{"formula": "ZrSe2Cl2", "case": "sheet", "xc": "DFT-PBEsol", "calculated widest band gap in the vicinity of the Fermi level [eV]": 1.463, "calculated energy gap between occupied and unoccupied states [eV]": 1.463}
{"formula": "MgCd2SeTe2", "sg": "C2", "case": "neutral Mg vacancy, 24-atom cell, from the pure elements", "xc": "PET-OMAD-S (machine-learned potential)", "E_form [eV]": 2.97}
{"formula": "WTa5 (1 1 0)", "sg": "P4/mmm", "case": "9.2 Å slab", "xc": "vdW-DF3-opt1", "vacuum work function [eV]": 4.90}
{"formula": "ordered Sc0.375Ga0.25Al0.375N", "sg": "P3m1", "case": "neutral missing Al atom (VAl) (site 3 of 3), 64-site supercell", "xc": "DFT-HSE06", "mean radial shift ⟨Δr⟩ of the defect's first neighbours (negative if inward) [Å]": 0.249, "greatest distance moved by any host atom [Å]": 0.272}